Computed values

formula	space group	theory	wavenumber of the most intense infrared band [cm⁻¹]	integrated molar absorption coefficient of the strongest IR band [km/mol]	total IR intensity [km/mol]	highest polar LO phonon frequency [cm⁻¹]
Cr8Fe3MgO16	P-4m2, tetragonal	r2SCAN+U and HSE06	465	5692	21256	718
BaSb2S4	P21/c	r2SCAN+rVV10 and r2SCAN	140	392	3724	350
ZnAgPO4	P2_1/c, monoclinic	r²SCAN	1001	853	3826	1108
VAg3Se2S2	Cmm2, orthorhombic	r2SCAN+rVV10 and r2SCAN	397	226	503	408
WCoLaNaO6	P2_1, monoclinic	r2SCAN+U and HSE06	341	1006	9862	896
WScN3	R3c, rhombohedral	r²SCAN	183	3357	16192	866
Zn2GeO4	P4_122, tetragonal	r²SCAN	436	744	4307	710
MnRb2S2	Ibam, orthorhombic	r2SCAN+rVV10 and HSE06	255	356	903	319
NbLi8O6	P-1, triclinic	r2SCAN and HSE06	538	1860	9423	800
zincochromite (Cr2ZnO4)	-	r2SCAN+U and HSE06	489	3195	4425	716
Zr7Ba2O16	R-3, rhombohedral	r²SCAN	294	8293	30475	713
RuSr4O6	R-3c, rhombohedral	r2SCAN and HSE06	438	2125	7879	596